polar Pca2₁ phase of ZrO2 doped with N on 3.12% of anion sites and compensated by vacancies on 1.56% of O sites, clamped to the polar phase's (001) plane at 0% biaxial strain, in its own lowest orientation, Zr32O61N2 cell; PBEsol (remark: not checked against measurements); relative energy (polar Pca2_1 film = 0): 0.0 meV per formula unit